1. Ti₂RhPtCu₂Al₂ [P4̄m2, #115], neutral vacant Pt site (VPt), supercell size: 32 atoms, reference: pure elements: AM05 (remark: doubtful: it includes the strain energy of another functional's geometry) formation energy 3.36 eV
2. NbMnPd₁₄ intermetallic [P4/mmm, #123], neutral vacant Pd site (VPd) (site 3 of 5), supercell size: 32 atoms, reference: pure elements: DFT-r2SCAN formation energy 1.59 eV
3. Ca₃Mg₃In₂ intermetallic [P6̄2m, #189], neutral vacant In site (VIn), supercell size: 24 atoms, reference: pure elements: DFT-PBEsol formation energy 1.32 eV
4. V₃Mo₄ intermetallic [R3̄, #148], neutral Mo antisite on the vanadium site (Mo_V), supercell size: 28 atoms, chemical potential limit: Mo-rich: SG4 (remark: doubtful: it includes the strain energy of another functional's geometry) formation energy -0.27 eV
5. yttrium scandium nitride Y₃Sc₅N₈ [Pm, #6], neutral vacant N site (VN) (site 1 of 8), supercell size: 32 atoms, reference: pure elements: AM05 (remark: doubtful: it includes the strain energy of another functional's geometry) formation energy 3.60 eV
6. ordered AlP₀.₅As₀.₅ [Pca2₁, #29], neutral Al antisite on the As site (AlAs), supercell size: 32 atoms, reference: pure elements: DFT-HSE06 formation energy 2.61 eV
7. AgAlSe2 [P-4m2], neutral Ag-on-Se antisite, 32-atom cell, from the pure elements: SCAN+rVV10 (remark: doubtful: it includes the strain energy of another functional's geometry) formation energy 3.54 eV
8. YTl2GaI6 [R3], neutral Y-on-Tl antisite (site 1 of 2), 30-atom cell, from the pure elements: DFT-PBEsol formation energy 0.08 eV
9. barium magnesium phosphide BaMg₂P₂ [I4/mmm, #139], neutral vacant Mg site (VMg), supercell size: 45 atoms, reference: pure elements: PET-OMAD-S (machine-learned potential) formation energy 2.53 eV
10. PuIr2 [Fd-3m], neutral Ir-on-Pu antisite, 24-atom cell, Pu-rich: DFT-r2SCAN (remark: doubtful: it includes the strain energy of another functional's geometry) formation energy 3.87 eV
11. La2SbTe3 [P4/nmm], neutral Te vacancy (site 3 of 3), 24-atom cell, from the pure elements: DFT (LDA) (remark: doubtful: it includes the strain energy of another functional's geometry) formation energy 3.14 eV
12. Mg2Cd3Zn3S8 [Pm], neutral Cd vacancy (site 1 of 3), 32-atom cell, from the pure elements: DFT-r2SCAN formation energy 4.47 eV
13. lanthanum rhodium germanide La₈RhGe₅ [I4̄, #82], neutral N interstitial defect (Nᵢ), supercell size: 28 atoms, reference: pure elements: r2SCAN+SOC (remark: doubtful: it includes the strain energy of another functional's geometry) formation energy -1.79 eV
14. barium palladium tin antimonide BaPd₂SnSb [P4/nmm, #129], neutral vacant Ba site (VBa), supercell size: 30 atoms, reference: pure elements: PET-MAD-S 1.6 (machine-learned potential) formation energy 3.90 eV
15. calcium copper oxide CaCu₇O₁₂ [Im3̄, #204], neutral N interstitial defect (Nᵢ), supercell size: 40 atoms, reference: pure elements: SOGGA (remark: doubtful: it includes the strain energy of another functional's geometry) formation energy 1.46 eV
16. ZrPd14Sn [P4/mmm], neutral Pd vacancy (site 4 of 5), 32-atom cell, from the pure elements: r2SCAN+SOC (remark: doubtful: it includes the strain energy of another functional's geometry) formation energy 1.06 eV
17. magnesium indium selenide [Fd3̄m, #227], neutral Mg self-interstitial (Mgᵢ), supercell size: 28 atoms, reference: pure elements: DFT-r2SCAN formation energy 0.17 eV
18. Nb2MoN3 [P-6m2], neutral Mo-on-Nb antisite (site 2 of 3), 48-atom cell, from the pure elements: DFT-HSE06 (remark: doubtful: it includes the strain energy of another functional's geometry) formation energy 2.29 eV
19. barium rhodium germanide BaRh₆Ge₄ [P6̄m2, #187], neutral vacant Ge site (VGe) (9-fold site), supercell size: 33 atoms, reference: pure elements: DFT-PBEsol formation energy 4.65 eV
20. Ag₂In₂GeSe₆ [Cc, #9], neutral vacant Ge site (VGe), supercell size: 44 atoms, reference: pure elements: DFT (LDA) (remark: doubtful: it includes the strain energy of another functional's geometry) formation energy 2.49 eV
21. Fr2Ni3S4 [Fmmm], neutral Fr interstitial, 36-atom cell, from the pure elements: r2SCAN+rVV10 formation energy 1.94 eV
22. Ge₂BiSb₃Te₈ [Cm, #8], neutral Sb self-interstitial (Sbᵢ), supercell size: 42 atoms, reference: pure elements: r2SCAN-L (remark: doubtful: it includes the strain energy of another functional's geometry) formation energy 2.58 eV
23. TiNbMo₁₄ intermetallic [Cmmm, #65], neutral vacant Mo site (VMo) (site 6 of 6), supercell size: 32 atoms, reference: pure elements: r2SCAN+SOC (remark: doubtful: it includes the strain energy of another functional's geometry) formation energy 3.41 eV
24. yttrium zirconium antimonide Y₅ZrSb₆ [C2/m, #12], neutral vacant Y site (VY) (site 2 of 3), supercell size: 36 atoms, reference: pure elements: PET-OMat-S (machine-learned potential) formation energy 3.28 eV